DFT results

formula & space group & system & theory & theoretical band gap E$_{g}$ [eV] & expt. \\
\hline
Y$_{2}$ZnAl$_{3}$ & P6$_{3}$/mmc, hexagonal & - & DFT (LDA) & 0.00 & - \\
ilmenite CdSnO3 & R-3 & - & hybrid DFT (HSE06) & 2.79 & band gap = 3.07 eV (ilmenite) \\
InGa4AsSb4 & R3m & - & DFT (r2SCAN) & 0.00 & - \\
HfCuNi & I4mm & on the lattice of HfPdNi & AM05 & 0.00 & - \\